adsorbate-free Pt (111) facet, surface Pt atom (bonded to 9 Pt, and to Zn of the adsorbate; level with the adsorbate-free surface's top heavy atom; one of 3 alike) beside the adsorbed product of the step ZnEt* → Zn* + Et* (earlier: ZnEt2 dissociates at its bond to Et), θ = 0.94 nm⁻²
functional: PBEsol ΔSCF on r2SCAN+rVV10 geometries
remark: its lab check passed, but had no case like this; the program warned about the relaxation's electronic state; the product may have lower forms
core-level Pt 4f7/2 binding energy (from the Fermi level, calibrated to one measured line): 70.90 eV
core-level Pt 4f7/2 binding-energy shift (relative to the substrate's own line): -0.16 eV